Computed values

formula	space group	case	theory	density of electronic states g(E) within roughly 0.2 eV on either side of the Fermi level [states/eV per atom]
Pt₂Sc₃	-	(101̄0) slab, approx. thickness 12 Å, Pd instead of the outermost Pt	HSE12s	0.575
orthorhombic IrSiTa (110)	No. 62	8.1 Å thick	DFT-r2SCAN	0.557
tetragonal ScTeZr (101)	No. 129	10.9 Å thick	mBEEF	1.081
BaAu5	P6/mmm	-	HISS	0.293